{"formula": "aqueous-phase reaction of F⁻/NH4⁺ with the low-k OSG model cluster Si(OSiH3)2(CH3)–OSiH3 that breaks the Si–O bond", "case": "reactants plus 3 explicit H2O, preformed etchant complex conc. 1 M, associative mechanism", "xc": "LC-ωPBE-D3(BJ)/SMD//B3LYP-D4", "remark": "this method missed its lab check; the change with temperature is unreliable", "log10 of the Eyring rate per bond in s⁻¹ (80 °C, 1 mol/L of preassociated etchant)": -0.9}
{"formula": "loss of one N atom from adsorbed CCN to the surface, forming C2* and N*, on Al-terminated CuAl2(001) (θ phase)", "xc": "optB88-vdW//rev-vdW-DF2", "remark": "not checked against measurements", "reaction energy (each species adsorbed separately) [eV]": -0.25}
{"formula": "amorphous InGaZnO4 with 6.9 OH groups/nm²", "case": "surface Ga atom (bonded to 4 O, and to Cl of the adsorbate; 2.0 Å below the adsorbate-free surface's top heavy atom) beside reacted SiCl4 (split into Cl3Si (on O) and Cl (on Ga)), areal coverage of 0.86 per square nanometer", "xc": "PBEsol ΔSCF on r2SCAN+rVV10 geometries", "remark": "its lab check passed, but had no case like this; one small patch, and a learned potential made the glass; the surface is metastable, as it has a lower form; its calibration, in a metal, may not carry over; other products may be lower", "core-level Ga 2p3/2 binding energy (from the vacuum level of the adsorbate-free surface, calibrated to one measured line) [eV]": 1121.76}
{"formula": "Al2O3 film on the Al0.25Ga0.75N(0001) substrate", "case": "O vacancy (charge 0; 1.1 Å into the amorphous Al2O3 from the interface at the N face (000-1) of Al0.25Ga0.75N; nearest its centre are N at 0.2 Å, Al at 1.7 Å and Al at 1.7 Å) in a stack", "xc": "PBEsol on HSE06 geometries", "remark": "atoms' shifts narrowly missed their lab check; one small model of the interface; the glass has partly ordered; atoms move off their sites", "initial-state N 1s binding-energy shift caused by the defect (one atom 0.2 Å from the defect's centre) [eV]": -1.75, "initial-state Al 2p binding-energy shift caused by the defect (mean over 2 atoms 1.7 Å from the defect's centre) [eV]": -0.65, "initial-state Al 2p binding-energy shift caused by the defect (one atom 1.9 Å from the defect's centre) [eV]": -0.76, "initial-state O 1s binding-energy shift caused by the defect (one atom 2.6 Å from the defect's centre) [eV]": -0.24, "initial-state N 1s binding-energy shift caused by the defect (mean over 2 atoms 2.9 Å from the defect's centre) [eV]": -0.10, "initial-state O 1s binding-energy shift caused by the defect (mean over 2 atoms 2.9 Å from the defect's centre, the lower in value of 2 sorts there) [eV]": -0.17}
{"formula": "elemental silicon", "case": "substitutional rhenium impurity (Re_Si), charge +1, spin 1, about Td symmetry, nucleus: Si with 4 Si at 2.35 to 2.37 Å, 3.88 Å from the atom with the most spin, mean of 12 alike", "xc": "r2SCAN on HSE06 geometries", "remark": "the isotropic part lacks core polarization", "isotropic ²⁹Si hyperfine coupling a [MHz]": -14.5, "axial ²⁹Si hyperfine coupling b (A∥ = a + 2b) [MHz]": -1.95}
{"formula": "reaction Ni(Cp)* → Ni(cyclo[CCHCHCHCH])* + H* on Al/Ni-terminated NiAl(110) precovered with 3.2 I per nm²", "case": "simulation cell of 0.94 nm² in the surface plane", "xc": "optB88-vdW//rev-vdW-DF2", "remark": "the same calculation in rev-vdW-DF2 missed its lab check on clean surfaces' barriers; the barrier may be too high, as the path starts above the reactants' lowest state; it binds differently on the clean surface", "energy of the transition state less that on the clean surface, both relative to the gas [eV]": -0.03}
{"formula": "elementary step Si2H6* → SiH3SiH2* + H* on the Si-terminated (210) surface of HfSi (cell with b < c < a)", "xc": "harmonic transition-state theory on r2SCAN+rVV10//rev-vdW-DF2", "remark": "the same calculation in rev-vdW-DF2 missed its lab check on barriers", "log10 of the forward rate constant in s⁻¹ (200 °C)": 11.0, "log10 of the forward rate constant in s⁻¹ (300 °C)": 11.4, "log10 of the forward rate constant in s⁻¹ (400 °C)": 11.8, "log10 of the backward rate constant in s⁻¹ (300 °C, per site at unit coverages)": 6.6, "log10 of the reaction probability per collision from the gas (300 °C)": 0.0}
{"formula": "non-crystalline In–Ga–Zn oxide with [In]:[Ga]:[Zn] = 1:2:1", "case": "Ga atom (neighbours O at 1.81, 1.82 and 1.90 Å; H at 1.61 Å; nearest metal Zn at 2.77 Å; 1.61 Å from the defect) at an O vacancy holding one H (charge +1; as H on metal; the missing O was bonded to 1 In, 2 Ga and 1 Zn; nearest metals Ga at 1.8 Å, Ga at 2.1 Å, In at 2.2 Å, Zn at 2.4 Å and Zn at 3.6 Å)", "xc": "r²SCAN", "remark": "such values missed their lab check; a learned potential made the glass", "quadrupole coupling C_Q of ⁷¹Ga [MHz]": -24.4, "field-gradient asymmetry η": 0.77}
{"formula": "Mo (110), bare", "case": "reaction [C4H9S]* + Ru(EtCp)2 → EtCp* + [C4H9S]Ru(EtCp) (Ru(EtCp)2 = bis(ethylcyclopentadienyl)ruthenium) at a full inhibitor layer of butanethiol (bound by BuSH → C4H9S* + ½ H2; 5.9 per nm²), lateral cell area: 1.54 nm²", "xc": "rev-vdW-DF2//r2SCAN+rVV10", "remark": "not checked against measurements; a structure isn't fully relaxed; an inhibitor lifts off the surface, over an unknown barrier; from a constrained structure, not a true saddle", "transition-state energy (relative to the separated reactants) [eV]": 8.79, "activation barrier (from the adsorbed state) [eV]": 9.23}
{"formula": "Sc9Ni5Ge8", "sg": "Immm", "case": "r2SCAN structure, axes a < b < c", "xc": "LAK", "ballistic conductance per area (across the (111) plane) [×10¹⁵ S/m²]": 0.390}
{"formula": "an O vacancy in amorphous In-Ga-Zn oxide (In:Ga:Zn = 2:1:1)", "case": "mean over samples", "xc": "r2SCAN + transition-state theory", "remark": "a learned potential made the glass; not checked against measurements", "activation energy of the defect's diffusivity (charge +2, 100 to 400 °C) [eV]": 1.31}
{"formula": "Rh", "sg": "Fm-3m", "case": "free-standing 0.95 nm thick (100) film, 5 atomic layers, 300 K, current along [001]", "xc": "RPBE on rescaled r2SCAN geometries", "remark": "not checked against measurements", "ballistic conductance per width [G₀/nm]": 22.8, "ballistic conductance per cross-sectional area [×10¹⁵ S/m²]": 1.83, "ratio to the bulk's ballistic conductance per area": 0.788, "ratio to the bulk's conductivity (at the same constant relaxation time)": 0.578}
{"formula": "theta-aluminum(III) oxide", "case": "aluminum–oxygen divacancy (Vac_Al–Vac_O), lowest-energy structure taken separately for each charge", "xc": "HSE", "remark": "not checked against measurements", "relaxation volume (charge -1, Fermi level at the valence band top) [Å³]": -2.3, "relaxation volume (charge -1, Fermi level at the conduction band bottom) [Å³]": -9.6, "slope of the formation energy with tensile biaxial strain in the (001) plane (charge -1, Fermi level at the valence band top) [meV/%]": 189, "slope of the formation energy with tensile strain under uniaxial stress along [100] (charge -1, Fermi level at the valence band top) [meV/%]": -16}
{"formula": "hexafluoroacetylacetone (enol) adsorbed on bare Ir(111)", "case": "not dissociated, surface concentration 0.98E14 cm-2", "xc": "vdW-DF2", "remark": "the same calculation in r2SCAN+rVV10 missed its lab check", "adsorption energy (negative if bound) [eV]": -0.45}
{"formula": "wurtzite GaN with La on 8.33% of the cation sites", "case": "(0001) film at +2% biaxial strain, one quasi-random Ga44La4N48 cell", "xc": "GGA-PBEsol", "remark": "not checked against measurements", "static permittivity perpendicular to c (at fixed strain)": 12.48, "static permittivity along c (at fixed strain)": 13.58}
{"formula": "wz-Al0.75Sc0.25N with a cation-site Ga concentration of 8.33%", "case": "no applied stress, one SQS realization with cell contents Al32Sc12Ga4N48", "xc": "r2SCAN+rVV10", "lattice constant a [Å]": 3.224, "lattice constant c [Å]": 5.026}
{"formula": "SiO2 in the amorphous state", "case": "one HF molecule, static geometry at the minimum-energy site of one simulation cell, centre 2.63 Å from the closest atom of the guest-free glass, closest contact H···O = 1.73 Å", "xc": "r2SCAN+rVV10", "remark": "a learned potential made the glass", "Bader charge of the molecule [e]": -0.03, "bond length in the molecule [Å]": 0.948, "largest displacement of an atom of the glass [Å]": 0.11, "strain energy of the glass [eV]": 0.05}
{"formula": "reaction of Si(OH)3(OAl(OH)2(H2O)) with NH2OH in water to yield Al(OH)2(ONH2)(H2O) and Si(OH)4", "case": "1 mol dm⁻³ in pure water, undissociated forms, no explicit solvent", "xc": "DLPNO-CCSD(T)/CBS//B3LYP-D4 plus ωB97M-V/SMD solvation", "remark": "checked against only a few measurements", "Gibbs energy of reaction at 25 °C [kJ/mol]": -4.4}
{"formula": "gallium mononitride", "case": "silver-for-gallium substitution (Ag_Ga), lowest-energy structure taken separately for each charge", "xc": "DD-r2SCAN", "remark": "not checked against measurements", "lowest principal value of the elastic dipole (positive if it expands the crystal) (charge -2, Fermi level at the valence band top) [eV]": 10.7, "middle principal value of the elastic dipole (positive if it expands the crystal) (charge -2, Fermi level at the valence band top) [eV]": 10.7, "highest principal value of the elastic dipole (positive if it expands the crystal) (charge -2, Fermi level at the valence band top) [eV]": 16.6}
{"formula": "wurtzite ZnO", "sg": "P63mc", "case": "C on O's site, charge 0, spin 1, about C1 symmetry, nucleus: Zn with 3 O at 1.96 to 2.01 Å and 1 C at 2.01 Å, 2.01 Å from the atom with the most spin", "xc": "r2SCAN on HSE06 geometries", "remark": "the isotropic part lacks core polarization", "isotropic ⁶⁷Zn hyperfine coupling a [MHz]": 19.3, "axial ⁶⁷Zn hyperfine coupling b (A∥ = a + 2b) [MHz]": 5.13}
{"formula": "clean Ge(001)-2×1", "case": "band of the Ge-H stretch of GeH bonded to three Ge (one mode per cell) at the reacting site after the step Si2H6(g) → Si2H5* + H* (at neighbouring atoms of two dimers in one row (bare Ge and bare Ge)), 2.6 nm² cell", "xc": "rev-vdW-DF2", "remark": "the product may have lower forms", "mean length of the stretching bonds [Å]": 1.566}
{"formula": "hydroxylated m-HfO2(-111) slab with 2.3 singly coordinated and 2.3 bridge-bonded OH groups per nm² of surface", "case": "Hf atom (in C12H30HfN3; bonded to 3 N and C, and to 2 O of the surface) of the adsorbed product of the step O-H* + Hf(NEt2)4 → O-Hf(NEt2)3* + HNEt2, areal coverage of 0.76 per square nanometer", "xc": "r2SCAN on r2SCAN+rVV10 geometries", "remark": "the product may have lower forms", "Bader charge of Hf (ground state) [e]": 2.42, "Bader charge of Hf (with the core hole, counting its charge) [e]": 2.45, "adsorbate's gain of Bader electrons with the core hole (which overstates the charge transfer)": 0.34}
{"formula": "β-trisilicon tetranitride", "sg": "P63/m", "case": "phosphorus-for-silicon substitution (P_Si), total magnetization (μB): 1 for q = 0, 0 for q = -1, metastable minimum for q = 0", "xc": "DD-r2SCAN", "remark": "one charge is never the lowest (negative U); it has rearranged away from the named sites", "transition level above valence band (0/-1) [eV]": 3.82, "transition level below conduction band (0/-1) [eV]": 3.13}
{"formula": "zinc-blende InP", "sg": "F-43m", "case": "Ba on In's site, with the pure elements as reservoirs", "xc": "rev-vdW-DF2 with HSE06 band edges", "remark": "not converged with the cell's size; not checked against measurements", "formation energy with Fermi level in mid gap [eV]": 0.65, "most stable charge with Fermi level in mid gap [e]": -1}